{"formula": "TiO2", "sg": "C2/m", "xc": "DFT (PBEsol)", "net spin moment [μB/atom]": 0.00}
{"formula": "Li6ScZr2N5", "sg": "Cm", "xc": "r²SCANh", "net spin moment [μB/atom]": 0.00}